Calculated properties

Formula & System & Functional & Shortest Se–I interatomic distance [Å] \\
\hline
gaseous SeI4⁻ & doublet, rearranged, anion of: selenium tetraiodide & ωB97X-D3(BJ) & 2.541 \\